DFT (PBEsol) gives the Zr4Au2B(110) surface (space group Fd-3m) a work function of 3.52 eV.